According to DFT (r2SCAN), RbPaNb₂O₈ (P3̄m1, trigonal) has an electron occupation of the 4p subshell per rubidium atom of 6.0, a VBM-referenced center of mass of the occupied Rb 4p partial DOS of -8.22 eV, an electron occupation of the 6d subshell per protactinium atom of 1.6, a VBM-referenced center of mass of the occupied Pa 6d partial DOS of -2.82 eV, an electron occupation of the 5f subshell per protactinium atom of 1.4 and a VBM-referenced center of mass of the occupied Pa 5f partial DOS of -1.77 eV.
According to DFT (r2SCAN), Y₂Co₂In (Immm, orthorhombic) has a volume of 20.6 A^3/atom.
At the DFT (r2SCAN) level, LaRhCuGaSn (P4/nmm, tetragonal) shows a La 5d PDOS at EF (states/eV/La atom) of 0.59, a La 4f PDOS at EF (states/eV/La atom) of 0.085, a Rh 4d PDOS at EF (states/eV/Rh atom) of 0.51, a Cu 3d PDOS at EF (states/eV/Cu atom) of 0.089, a Ga 4s PDOS at EF (states/eV/Ga atom) of 0.034 and a Ga 4p PDOS at EF (states/eV/Ga atom) of 0.38.
According to r2SCAN+rVV10, Cs3Ag2PbBr9 (P-3m1) has an average Bader volume of Cs of 39.2 Å3, an average Bader volume of Ag of 17.4 Å3, an average Bader volume of Pb of 21.5 Å3 and an average Bader volume of Br of 36.5 Å3.